Simulation summary

At the QSGW with the vertex level, monoclinic C2OF6 [C2] shows a band gap by QSGW with the vertex of 15.08 eV and a least direct gap by QSGW with the vertex of 15.10 eV. At the r2SCAN meta-GGA level, orthorhombic Mn4Co4BeAl5 [Cmmm] shows an energy of formation of -0.30 eV per atom.